{"formula": "HCOOH* → COOH* + H* on acac-precovered Mo(321) (1.8 acac/nm²)", "case": "1.67 nm² cell, acac: acetylacetonate", "xc": "RPBE//rev-vdW-DF2", "remark": "not checked against measurements; the layer has a lower arrangement that the search missed", "reaction energy at infinite separation of the adsorbed species [eV]": -0.23}
{"formula": "beta-Ga2O3", "sg": "C2/m", "case": "Be on Ga's site next to Li on Ga's site, charge 0, spin 1/2, on the Ga site with 4 O at a mean 1.84 Å and the Ga site with 4 O at a mean 1.84 Å, about C1 symmetry, nucleus: Ga with 6 O at 1.94 to 2.08 Å, 1.96 Å from the atom with the most spin", "xc": "PBEsol on HSE06 geometries", "remark": "the isotropic part lacks core polarization", "isotropic hyperfine parameter a(⁶⁹Ga) [MHz]": -54.0, "Ga-69 dipolar hyperfine constant A_dip (A∥ = A_iso + 2A_dip) [MHz]": 0.53}
{"formula": "wurtzite aluminium nitride", "sg": "P6_3mc, No. 186", "case": "substitutional vanadium on the aluminum site, charge 0, spin 1, about C3v symmetry, nucleus: Al with 4 N at 1.88 to 1.90 Å, 3.12 Å from the atom with the most spin, mean of 3 alike", "xc": "HSE06 hybrid DFT", "²⁷Al quadrupolar coupling constant [MHz]": 1.90, "electric field gradient asymmetry parameter": 0.47, "spin-up minus spin-down electron count in the atom's Voronoi cell [electrons]": 0.005, "l = 0 projected spin population in the atom's PAW sphere [electrons]": 0.001, "integrated p spin density inside the atomic PAW sphere [electrons]": 0.002, "d-projected spin magnetization within the atom's PAW sphere [electrons]": 0.001}
{"formula": "fluorinated (-111) facet of m-HfO2 (θ_F = 18.3 nm⁻²)", "case": "N atom (bonded to 3 C, and to Hf of the surface) of intact adsorbed NMe3, coverage 0.76 per nm²", "xc": "HSE06 ΔSCF on r²SCAN+rVV10 geometries", "remark": "not checked against measurements; the surface is metastable, as it has a lower form; a bond of the surface opens", "core-level N 1s binding-energy shift (relative to N bonded to 3 C in gaseous NMe3) [eV]": 2.01}
{"formula": "H_i point defect near the interface of a-Al2O3 on a-Si3N4", "case": "4.6 Å into the amorphous Al2O3 from interface 1, bonded to 1 O at charge +1, bonded to 1 Al at charge -1", "xc": "r2SCAN meta-GGA", "remark": "one site in one model; shallow levels aren't counted; its depth differs with its charge", "stable defect charge at E_F − E_V = 0, with E_V that of a-Si3N4 [e]": 1, "q at E_F = E_CBM of amorphous Si3N4 [e]": -1}
{"formula": "monoclinic zirconium oxide", "sg": "P2_1/c, No. 14", "case": "substitutional molybdenum on the zirconium site (Mo_Zr), charge -1, spin 3/2, about C1 symmetry, nucleus: O with 2 Zr at 2.00 to 2.13 Å and 1 Mo at 2.03 Å, 2.03 Å from the atom with the most spin", "xc": "HSE06 hybrid DFT", "¹⁷O A-tensor eigenvalue of smallest magnitude [MHz]": 0.05, "principal component of A(¹⁷O) with the second-largest magnitude [MHz]": -1.31, "¹⁷O principal hyperfine coupling constant (largest in magnitude) [MHz]": 4.61, "core spin-polarisation contribution to A_iso(¹⁷O) [MHz]": 1.31}
{"formula": "hydroxyl-covered anatase TiO2(001) with a terminal OH density of 4.7 × 10¹⁴ cm⁻²", "case": "Ti atom (in C8H19O3Ti; bonded to 3 O, and to 2 O of the surface) of the adsorbed product of the step O-Ti(OtBu)3* + H2O → O-Ti(OH)(OtBu)2* + tBuOH (earlier: Ti(OtBu)4 binds at O-H and loses OtBu as tBuOH), coverage 0.78 per nm²", "xc": "HSE06 ΔSCF on r²SCAN+rVV10 geometries", "remark": "its lab check passed, but had no case like this; the real surface's full reconstruction is left out; its calibration, in a metal, may not carry over; the product may have lower forms; less sure for a transition metal in a compound", "Ti 2p3/2 core ionization energy (relative to the vacuum level of the surface with no adsorbate, calibrated using one experimental peak) [eV]": 463.12}
{"formula": "adsorbate-free GaN(10-10)", "case": "ordered monolayer of the carboxylic acid C13H26O2 (R-COOH → RCOO* + H*, R = dodecyl, H* on a surface anion), 4.06 molecules per nm², 2 per cell", "xc": "optB88-vdW on rev-vdW-DF2 geometries", "remark": "this kind of calculation missed its lab check; such changes were mostly too negative", "work function shift ΔΦ on coating (vacuum-level step, excluding band bending) [eV]": -0.92}
{"formula": "ZnInGaO4 (IGZO)", "sg": "R3m, No. 160", "case": "substitutional erbium on the zinc site (Er_Zn), ordered model, charge +1, no free-carrier scattering, 1e20 defects/cm³", "xc": "r²SCAN + T-matrix and Boltzmann transport", "remark": "this method missed its lab check on dopants that give free carriers; the defect's scattering is probably a little low; the real, disordered material conducts heat much less well", "mean defect scattering rate of 0.5 THz phonons [ns⁻¹]": 0.055, "mean defect scattering rate of 1 THz phonons [ns⁻¹]": 1.2, "mean defect scattering rate of 1.5 THz phonons [ns⁻¹]": 17, "mean defect scattering rate of 2 THz phonons [ns⁻¹]": 79}
{"formula": "gaseous AsMe2", "case": "name: dimethylarsenic", "xc": "binary-encounter-Bethe (BEB) theory on G0W0 levels//ωB97X-D3(BJ)", "remark": "not checked against measurements", "total electron-impact ionization cross section at 70 eV [Å²]": 10.9, "total electron-impact ionization cross section at 100 eV [Å²]": 10.3, "total electron-impact ionization cross section at 200 eV [Å²]": 7.76, "total electron-impact ionization cross section at 500 eV [Å²]": 4.38, "total electron-impact ionization cross section at 1000 eV [Å²]": 2.61}
{"formula": "V atom inserted into amorphous TiN", "case": "relaxed from the largest voids, mean over sites", "xc": "RPBE on r²SCAN geometries", "remark": "not checked against measurements; a learned potential made the glass; an estimate, as the glass settled further at some sites", "E_sol vs. bulk V [eV]": -0.05}
{"formula": "Ge(100)-p(2×2) (clean, buckled dimers)", "case": "N atom (in C4H13N2Si; bonded to 2 C and Si) of the adsorbed product of the step SiH(NMe2)3 → SiH(NMe2)2* + NMe2*, coverage 0.78 per nm²", "xc": "PBEsol ΔSCF on r²SCAN+rVV10 geometries", "remark": "its lab check passed, but had no case like this; the product may have lower forms", "N 1s core ionization energy (relative to the vacuum level of the surface with no adsorbate, calibrated using one experimental peak) [eV]": 404.04}
{"formula": "aqueous cleavage of the Si-N bond of Si(SiH3)2(NH2)-NHSiH3 (a cluster model of silicon-rich nitride) by HF with H3O⁺", "case": "3 further explicit waters, etchant at 1 mol/L, its parts already together, associative path", "xc": "LC-ωPBE-D3(BJ)/SMD//B3LYP-D4", "remark": "this method missed its lab check; no saddle was found, so a constrained structure stands in for it", "Gibbs free energy of TS3 (Si-N bond cleavage) relative to the separated reactants at 25 °C [kJ/mol]": -30.9}
{"formula": "zinc-blende CdTe", "sg": "F-43m", "case": "Y on Cd's site, in its lowest form at each charge", "xc": "HSE06 hybrid DFT", "remark": "not checked against measurements", "V_rel (q = +1, E_F = VBM) [Å³]": 19.3, "relaxation volume for q = +1, E_F at the CBM [Å³]": 33.1, "rate of change of the formation energy with equibiaxial tensile strain in (001), charge +1, Fermi level at the top of the valence band [meV/%]": -34, "formation energy change per unit tensile strain under [110] uniaxial stress, q = +1, E_F at the valence band maximum [meV/%]": -17}
{"formula": "W2N (ditungsten nitride)", "sg": "I4_1/amd, No. 141", "case": "freestanding nanowire (growth direction [110], diameter 0.55 nm), 12 atoms per repeat, as W8N4", "xc": "RPBE on rescaled r²SCAN geometries", "remark": "partly reconstructed from the ideal cut; functionals differ widely on its moments; its moments gain little, and may vanish with more k-points", "broadened density of states at the Fermi level (E_F in the band gap) [states/(eV atom)]": 0.492}
{"formula": "gas-phase ligand exchange Ru(CH3)Cp(CO)2 + AlCl3 → Ru(CH3)Cl(CO)2 + AlCpCl2", "xc": "PW6B95-D3(BJ)//ωB97X-D3(BJ)", "remark": "not checked against measurements; a lower saddle may exist", "H(TS) − ΣH(isolated starting reactants) at 298 K for step 1 of 2 on the singlet path [kJ/mol]": 45.4}